First-principles data

| crystal | symmetry | method | result |
|---|---|---|---|
| NpCl5 | I4/m | r2SCAN+rVV10 | mean atoms-in-molecules (AIM) charge on Np 2.37 e; mean atoms-in-molecules (AIM) charge on Cl -0.47 e |
| CuZnSe₂ | Pmn2₁, orthorhombic | r²SCAN | reflectance dip wavelength 550 nm; reflectance at the dip 4 % |
| NiPd2 | C2/m | r²SCAN | N(EF) 0.66 per eV per atom |
| W₂CrRh₉ | P4/mmm, tetragonal | r²SCAN | magnetization M 0.21 μB per atom |
| BaPr2MnS5 | I4/mcm | r²SCAN | Vzz at the Ba nucleus -3.48 ×10²¹ V/m²; (Vxx − Vyy)/Vzz at the Ba site 0.00; absolute value of the nuclear quadrupole coupling constant of barium 19.8 MHz; highest NQR transition frequency for Ba 9.92 MHz; Vzz at the Mn nucleus -3.60 ×10²¹ V/m²; (Vxx − Vyy)/Vzz at the Mn site 0.00 |
| Pb7SnTe8 | Fm-3m | r2SCAN+rVV10 shifted to the HSE06 gap | linear absorption coefficient (direct transitions, 589 nm) 83 per μm; ideal PCE at 0.5 μm absorber thickness (direct transitions only) 19.1 % |
| Ti₂Co₂Ag | P4/mbm, tetragonal | r²SCAN | ε′(633 nm) 6.6; imaginary relative permittivity (2nk) at 633 nm 23 |
| V₂Mo | Fmmm, orthorhombic | r²SCAN | V–V nearest-neighbor distance 2.52 Å; V–Mo nearest-neighbor distance 2.62 Å |
| NaHgBF₄ | C2/m, monoclinic | r²SCAN | mean atoms-in-molecules (AIM) charge on Na 0.93 e; mean atoms-in-molecules (AIM) charge on Hg 0.05 e; mean atoms-in-molecules (AIM) charge on B 2.52 e; mean atoms-in-molecules (AIM) charge on F -0.87 e |
| NiZrF₆ | Fm3̄m, cubic | r2SCAN+U | volume 16.1 Å3/atom |
| La2Pd3Si5 | Ibam | r²SCAN | Pd–Si nearest-neighbor distance 2.47 Å; La–Si nearest-neighbor distance 3.14 Å |
| Ru₂TiAl | P4/mmm, tetragonal | r²SCAN | ⟨V_Bader⟩(Ru) 20.5 Å3; ⟨V_Bader⟩(Ti) 8.8 Å3; ⟨V_Bader⟩(Al) 5.6 Å3 |
| Co₃ZnAl₄ | P4/mmm, tetragonal | r²SCAN | Vzz at the Zn nucleus -1.39 ×10²¹ V/m²; (Vxx − Vyy)/Vzz at the Zn site 0.00; absolute value of the nuclear quadrupole coupling constant of zinc 4.10 MHz; highest NQR transition frequency for Zn 1.23 MHz |
| ScMg₅Ag₄ | P4/mmm, tetragonal | r²SCAN | ε′(633 nm) -12; imaginary relative permittivity (2nk) at 633 nm 16 |
| La2Ru2Al3 | C2/m | r²SCAN | Vzz at the La nucleus -11.5 ×10²¹ V/m²; (Vxx − Vyy)/Vzz at the La site 0.50; absolute value of the nuclear quadrupole coupling constant of lanthanum 57.4 MHz; highest NQR transition frequency for La 12.0 MHz; Vzz at the Ru nucleus -12.5 ×10²¹ V/m²; (Vxx − Vyy)/Vzz at the Ru site 0.98 |
| Bi2SbTe3 | P-3m1 | r2SCAN+rVV10 | Drude plasma frequency 0.46 eV; root mean square (RMS) electron velocity on the Fermi surface 3.58 ×10⁵ m/s; ρ0 × λ 902 ×10⁻¹⁶ Ω m²; minimum plasma frequency 0.31 eV; largest principal plasma frequency 0.52 eV; ρ0λ along the best axis 728 ×10⁻¹⁶ Ω m² |